LAK on r2SCAN geometries gives a Zn atom (bonded to 4 O; 3.21 Å from the defect) at an O vacancy (charge 0; the missing O was bonded to 1 Ga and 3 Zn; nearest metals Zn at 1.7 Å, Zn at 1.8 Å, Zn at 1.9 Å, Ga at 3.0 Å and Zn at 3.2 Å) in amorphous GaZnO_x (Ga/Zn = 1/2) (remark: such values missed their lab check; a learned potential made the glass; includes a lasting rearrangement of the glass) a C_Q (e²qQ/h) of ⁶⁷Zn of -32.6 MHz.

r2SCAN+rVV10 gives the reaction H2O → OH* + H* (dissociative adsorption) on h-BN monolayer (computational cell spanning 1.35 nm^2) (remark: not checked against measurements) an adsorption energy E_ads of the reactant (negative = exothermic) of -0.15 eV and a reaction energy ΔE_r with respect to the isolated reactants of 1.09 eV.

r2SCAN on r2SCAN+rVV10 geometries gives a surface N atom (bonded to 2 H and Si, and to In of the adsorbate; 0.1 Å below the adsorbate-free surface's top heavy atom) beside the adsorbed product of the step N-H* + InMe3 → N-InMe2* + CH4 on Si(100)-(2×1), with one NH2 and one H on each dimer, and every NH2 on the same side of the row (coverage 0.85 per nm²) (remark: the product may have lower forms) a Bader atomic charge q(N) in the electronic ground state of -1.59 e and a Bader charge on core-ionised N, counting the hole's positive charge of -1.39 e.

HISS predicts that a complex of a C-on-Al substitution and an O vacancy defect in sapphire (aluminum oxide) (M_tot = 1 μ_B at q = +2, M_tot = 0 μ_B at q = +1) (remark: one charge is never the lowest (negative U); a lower electronic state was found; such values missed their lab check) has an E_rel (q = +2, from the q = +1 geometry) of 2.74 eV and an E_rel (q = +1, from the q = +2 geometry) of 3.50 eV.

CCSD(T)//ωB97X-D3(BJ) predicts that the gas-phase abstraction reaction of O atoms with Ti(CH3)Cl3 to give Ti(CH2)Cl3 and OH (remark: the same calculation in ωB97M-V missed its lab check on transition metals' reaction enthalpies) has a Δ_rH(298 K) of -9.8 kJ/mol.

HSE06 gives a Ni-on-Si substitution in zinc blende Si0.5Ge0.5 [F-43m, no. 216] (an ordered alloy, charge -2, spin 1, about C3v symmetry, nucleus: Ni with 4 Ge at 2.33 Å, part of the defect and with the most spin) (remark: transition-metal guests' couplings missed their lab check; much of the isotropic part may be the PAW potential's error; the orbital term is left out, and may be large) an A_iso(⁶¹Ni) of 22.8 MHz.

r2SCAN+rVV10 predicts that layered hexagonal ZnO, held flat, with Ga substituted on 4.17% of cation sites and 2.08% of cation sites left vacant for charge compensation (fully relaxed, single Zn45Ga2O48 SQS) has an average Bader charge of Zn of 1.31 e, an average Bader charge of Ga of 1.94 e and an average Bader charge of O of -1.31 e.

HSE06 (relaxed in HSE06) gives interstitial H in amorphous In-Sn-Zn oxide (In:Sn:Zn = 3:1:2) (Fermi level at the conduction band minimum, against ½H2) (remark: a learned potential made the glass; not checked against measurements; some of its traps are shallow in r2SCAN, and may ionise in a larger cell) a σ of the defect formation energy E^f over all sampled sites for q = -1 of 0.25 eV.

PBE0-D3(BJ)//ωB97X-D3(BJ) predicts that an intermediate of the gas-phase ligand exchange Ru(MeCp)2 + Al(CH3)3 → Ru(MeCp)(CH3) + Al(MeCp)(CH3)2 (S = 0, new bonds formed and old bonds not yet broken) (remark: not checked against measurements) has a relative enthalpy ΔH at 298 K (isolated reactants taken as zero) of 117.0 kJ/mol.

r²SCAN gives a complex of a Ga-on-Sb antisite defect and a Te-on-Sb substitution in zinc blende gallium antimonide [F-43m, no. 216] (defect charge of -1) a Q_Ga (Bader, single atom at r = 4.7 Å from the defect centre) of 0.37 e, an avg. Bader charge (4 Sb sites, 5.7 Å from defect center) of -0.32 e and a Q_Sb (Bader, single atom at r = 6.4 Å from the defect centre) of -0.32 e.

r2SCAN on HSE06 geometries predicts that Ag on C's site in C [Fd-3m] (charge +1, spin 1, about C3v symmetry, nucleus: C with 4 C at 1.48 to 1.56 Å, 1.48 Å from the atom with the most spin, mean of 6 alike) has an integrated spin magnetization in the atom's Voronoi volume of 0.005 electrons.

r2SCAN+rVV10 gives a wurtzite-type Ga0.67Sc0.33N(0001) capacitor with Al-terminated NiAl(001) electrodes at zero bias (thickness 8 cation layers, zigzag-chain ordering of the minority cation, NiAl in the CsCl structure strained to the film's in-plane lattice, single domain, abrupt interfaces) (remark: the same calculation in HSE06 missed its lab check) a conduction-band offset from the electrode Fermi level (P away from the interface) of 0.86 eV, a conduction-band offset from the electrode Fermi level (P toward the interface) of 1.91 eV, a hole injection barrier at the electrode from which the polarization points away of 2.64 eV and a hole Schottky barrier height with polarization pointing toward the interface of 1.59 eV.

PBEsol on HSE06 geometries gives an Os-on-Ge substitution in tetragonal germania (charge +1, spin 3/2, about D2h symmetry, nucleus: Ge with 6 O at 1.84 to 1.91 Å, 2.94 Å from the atom with the most spin, mean of 2 alike) (remark: the ground state is unsure; not a gapped ground state in this method) a C_Q(⁷³Ge) of 13.0 MHz and an integrated spin magnetization in the atom's Voronoi volume of 0.018 electrons.

r2SCAN ΔSCF gives a complex of a N-on-O substitution and a Si-on-Hf antisite defect in zircon-type hafnium orthosilicate (charge +1, atom: Si with 5 O at 1.82 to 1.93 Å, 1 N at 1.86 Å and 1 Si at 2.63 Å, part of the defect) (remark: such values missed their lab check; the frozen core may make Si's shifts 10 to 20% too large) a Si 2p core-level shift (CLS) referenced to the ideal bulk crystal of 2.06 eV, an initial-state contribution to the Si 2p core-level shift relative to the perfect crystal of 2.44 eV and a final-state relaxation contribution to the Si 2p BE shift from the perfect-lattice value of -0.38 eV.

r²SCAN predicts that a Ga atom (with a share of the trapped electrons; neighbours O at 1.88, 1.90 and 1.95 Å; nearest metal In at 2.70 Å; 4.09 Å from the defect) at interstitial H (charge -1; as a hydroxyl; nearest metals Ga at 2.3 Å, Ga at 2.5 Å, In at 2.6 Å, Ga at 2.6 Å and In at 2.9 Å) in amorphous InGaO_x (In/Ga = 1/1) (remark: a learned potential made the glass; metals trap two of the electrons, and in HSE06 such forms are almost never as stable as charge +1; includes a lasting rearrangement of the glass) has a n_s(defect) − n_s(no defect) within the same atom's sphere of 0.07.

harmonic transition-state theory on RPBE//rev-vdW-DF2 predicts that the reaction Rh(cod)(Cp)* → Rh(cyclo[CCHCHCHCH])(cod)* + H* on Rh(111) (cod: 1,5-cyclooctadiene) (remark: an adsorbate's ring lies on the surface, and has nearly left its metal) has a log₁₀(k_−1/s⁻¹), reverse step, per site with θ = 1 for each reacting adsorbate, T = 300 °C of -1.5.

RPBE//rev-vdW-DF2 predicts that NiO(iPr-dad) adsorbed on Ni(111) (iPr-dad: 1,4-diisopropyl-1,4-diazabutadiene) (remark: the same calculation in rev-vdW-DF2 missed its lab check) has a formation energy with Ni(s), CH4(g), NH3(g), H2O(g) and H2(g) as reference species of 10.27 eV.

LAK on r2SCAN geometries gives an In atom (bonded to 5 O and 1 H; to 6 O without the defect; 2.04 Å from the defect) at an O vacancy holding one H (charge +1; as H on metal; the missing O was bonded to 4 In; nearest metals In at 2.1 Å, In at 2.2 Å, In at 2.6 Å, In at 2.6 Å and In at 3.7 Å) in amorphous InGaZnO_x (In/Ga/Zn molar ratio 3/1/1) (remark: such values missed their lab check, which had only other elements; a learned potential made the glass) a ¹¹⁵In C_Q of 153 MHz.

PBEsol gives diffusion of the interstitial C along the (211) twin boundary in C11b WSi2 (remark: not checked against measurements; some host atoms leave their sites in the lowest form) an activation energy for migration along [1-20] of 1.26 eV, an activation energy for migration along [21-5] of 1.26 eV, a minimum migration barrier over directions, relative to the bulk value of 0.34 eV and a migration barrier in the easiest direction minus the bulk's, plus the segregation energy of -2.09 eV.

DD-RSH-CAM predicts that a C interstitial defect in ordered In0.25Al0.75P [P-43m, no. 215] (ordered alloy) has a d_NN(C–P) at q = +2 of 1.76 Å, a d_NN(C–P) at q = +1 of 1.79 Å, a d_NN(C–P) at q = 0 of 1.77 Å, a d_NN(C–P) at q = -1 of 1.77 Å and a d_NN(C–P) at q = -2 of 1.84 Å.

r2SCAN+rVV10 predicts that the etch step (*N)2SiF2 + HF(g) + NH3(g) → (*N)SiF3 + *NH + NH3(g) (HF breaking the Si-N back bond, with NH3 as the proton's relay; once the site has reacted with 1 HF; the site also has a dative bond to *NH2) on β-Si3N4(0001) with 6.0 NH2 and 6.0 NH per nm² (1.50 nm² cell) (remark: not checked against measurements; other bonds change too) has an energy of the separated products relative to the separated reactants, at the most favourable site found of -1.63 eV.

transition-state theory on RPBE//r2SCAN+rVV10 predicts that the etch step (*O)SiF2(CH3) + H2O(g) → *OH + SiF2(CH3)(OH)(g) (H2O breaking the last Si-O back bond) on α-cristobalite SiO2(101) surface with 4.9 single silanols/nm² (lateral cell size: 1.63 nm²) (remark: r2SCAN+rVV10 missed its lab check on barriers) has a log10(r/s⁻¹) for barrier crossing per vacant site from the gas at 1 Torr and 25 °C of -20.4, a log10(r/s⁻¹) for barrier crossing per vacant site from the gas at 1 Torr and 250 °C of -11.0, a log10(r/s⁻¹) for barrier crossing per vacant site from the gas at 1 Torr and 600 °C of -5.9, a log10 k (k in s⁻¹, reaction from the adsorbed state, 25 °C) of -13.0 and a log10 k (k in s⁻¹, reaction from the adsorbed state, 250 °C) of -2.5.

r2SCAN ΔSCF on r2SCAN+rVV10 geometries predicts that a Cl atom (in Cl5W; bonded to W; Cl-W 2.27 Å; one of 2 alike) of reacted WCl6 (split into Cl5W (on O and Zr) and Cl (on Zr)) on pristine monoclinic ZrO2(-111) (adsorbate coverage of 0.75 per nm²) (remark: its lab check passed, but had no case like this; other products may be lower; less sure, as electrons probably drifted into a level that the hole pulls down) has a BE(Cl 2p3/2) relative to E_vac of the surface prior to adsorption (single-line experimental calibration) of 204.62 eV.

transition-state theory on r2SCAN+rVV10 gives a Ge adatom on bare MgO(100) (remark: this method missed its lab check on barriers; assumes that the spin changes freely along the path) a per-path rate constant for hopping in the lowest-barrier direction at 25 °C of 0.011 s⁻¹, a per-path rate constant for hopping in the lowest-barrier direction at 100 °C of 7.0 s⁻¹, a per-path rate constant for hopping in the lowest-barrier direction at 250 °C of 11000 s⁻¹ and a per-path rate constant for hopping in the lowest-barrier direction at 400 °C of 660000 s⁻¹.

r²SCAN gives an added boron atom in amorphous WN (one supercell, lowest-energy site, neighbors W 2.05, W 2.13, W 2.29, W 2.30, W 2.38, W 2.52 Å) (remark: a most stable site has a host atom moved to another place, and a lower one may have been missed; a learned potential made the glass) a lowest of the three B vibrational frequencies with host atoms fixed of 346 cm^-1, a partial-Hessian vibrational frequency (only the B atom displaced, middle of three modes) of 602 cm^-1 and a wavenumber of the highest of three localised boron modes in a rigid host of 846 cm^-1.

LDA gives polar orthorhombic (Pca21) ZrO2 with V on 3.12% of the cation sites and N on 1.56% of the anion sites (stress-free, one quasi-random Zr31VO63N cell) a mean static dielectric constant at fixed strain of 26.7, a static dielectric constant along the long a axis at fixed strain of 22.4, a strain-clamped static dielectric constant ε_bb of 28.6 and a static dielectric tensor component ε_33 at fixed strain, with 3 along the polar axis c of 29.0.

HSE06 predicts that interstitial H in amorphous Sn-Zn oxide (Sn:Zn = 1:1) (155-atom sample no. 5, Fermi level at the conduction band minimum, against ½H2) (remark: a learned potential made the glass; the activation energy is too high, to judge by measurements on In-Ga-Zn oxides) has a sum of the lowest formation energy and the long-range migration barrier, charge +1 of 0.10 eV.

r2SCAN+rVV10//rev-vdW-DF2 predicts that CH3* → CH2* + H* on Ir(100) (remark: not checked against measurements) has an energy of reaction with all species adsorbed separately of -0.46 eV.

PBEsol on HSE06 geometries gives a Ga vacancy with added H (charge -2; 3.0 Å into the amorphous InGaZnO4 from the interface; nearest its centre are H at 0.7 Å, O at 1.4 Å and O at 1.5 Å) in a stack of amorphous SiO2/amorphous InGaZnO4 heterostructure (remark: atoms' shifts narrowly missed their lab check; one small model of the interface; includes a wider rearrangement of the stack) an initial-state contribution to the defect-induced O 1s binding-energy shift ΔE_B of an individual atom 3.2 Å from the defect center (algebraically higher of 2 distinct shifts at that distance) of 0.58 eV, a defect-induced initial-state O 1s core-level shift for one atom 3.4 Å from the defect center of -0.59 eV, a defect-induced initial-state O 1s core-level shift for one atom 3.5 Å from the defect center of -0.34 eV, a defect-induced initial-state Ga 2p core-level shift for one atom 3.5 Å from the defect center of -0.55 eV, a defect-induced initial-state O 1s core-level shift for one atom 3.6 Å from the defect center of -0.99 eV and a defect-induced initial-state Ga 2p core-level shift for one atom 3.8 Å from the defect center of -0.48 eV.

r²SCAN gives a W interstitial defect in luzonite Ga0.75Al0.25As [P-43m, no. 215] (ordered alloy) (remark: the spin is unsure; a lower state may be missing) a no. of unpaired e⁻ (charge +2) of 2, a no. of unpaired e⁻ (charge +1) of 1, a no. of unpaired e⁻ (charge 0) of 0.0, a m_loc(W), q = +2, PAW-sphere projection of 1.34 μB and a m_loc(W), q = +1, PAW-sphere projection of 0.68 μB.

PBEsol on HSE06 geometries gives Li on Al's site next to a vacancy of N in wurtzite AlN [P63mc] (charge -2, spin 1/2, about Cs symmetry, nucleus: Al with 3 N at 1.92 to 1.96 Å, 2.99 Å from the atom with the most spin, mean of 2 alike) (remark: the isotropic part lacks core polarization) an isotropic component of the aluminum-27 hyperfine interaction of 90.0 MHz and a ²⁷Al dipolar hyperfine coupling b (A_∥ = a_iso + 2b) of 12.0 MHz.

HSE06 on r2SCAN geometries gives an H on metal at an O vacancy holding two H (charge +2) in amorphous InZnO_x (In/Zn = 1/1) (remark: such values missed their lab check, which had only other elements; a learned potential made the glass; some sites aren't minima in HSE06; some sites include a lasting rearrangement of the glass) an absolute ²H quadrupole coupling constant C_Q, averaged over 7 sites of 0.047 MHz, a lower end of the range of ²H C_Q magnitudes at 7 sites of 0.038 MHz, a ²H nuclear quadrupole coupling constant C_Q (absolute value, maximum over 7 sites) of 0.061 MHz and a spread (1 s.d.) in the absolute value of the nuclear quadrupole coupling constant C_Q of ²H among 7 sites of 0.008 MHz.